Calculated properties

Crystal	System	Theory	Remark	Result
α-cristobalite SiO2(101) with 4.9 single silanols per nm²	band of the O-H stretch of weakly hydrogen-bonded OH bonded to Si (the higher in wavenumber of 2 such; one mode per cell) at the reacting site before the step O-HfI3* + H2S → O-HfI2(SH)* + HI (earlier: HfI4 binds at O-H and loses I as HI), 1.6 nm² cell	DFT (PBEsol)	such values missed their lab check in r2SCAN+rVV10	harmonic wavenumber 3620 cm-1
OH-terminated Si(111) (one OH per surface Si atom)	gain peak (mostly the O-H stretch of OH bonded to Hf and Si; the lower in wavenumber of 2 such) in the infrared difference spectrum (after less before, reacting groups only, field normal to the surface, 20 cm-1 line width) of the step O-H* + HfCl4 → O-HfCl3* + HCl, 1.2 nm² per periodic cell	r2SCAN+rVV10	an idealized termination; the product may have lower forms	harmonic wavenumber 3665 cm-1
amorphous InGaZnO$_4$ with a surface OH density of 6.9 nm⁻²	band of the antisymmetric W-F stretch of F bonded to W (mixed with the W-O stretch of OH bonded to Ga and W; the lower in wavenumber of 2 such; one mode per cell) at the reacting site after the step O-WF5* + H2O → O-WF4(OH)* + HF (earlier: WF6 binds at O-H and loses F as HF), 1.2 nm² per periodic cell	r2SCAN+rVV10	such values missed their lab check in r2SCAN+rVV10; one small patch, and a learned potential made the glass; the product may have lower forms	harmonic wavenumber 477 cm-1; harmonic wavenumber with D in place of H 462 cm-1
β-Si$_3$N$_4$(0001) with NH$_2$ and NH coverages of 6.0 and 6.0 nm⁻²	band of the bend of NH bonded to two Si (2 modes per cell) at the reacting site before the step N-H* + SiCl4 → N-SiCl3* + HCl, 1.5 nm² per periodic cell	r2SCAN+rVV10	such values missed their lab check in r2SCAN+rVV10	harmonic wavenumber (intensity-weighted mean) 1210 cm-1; harmonic wavenumber with D in place of H 1015 cm-1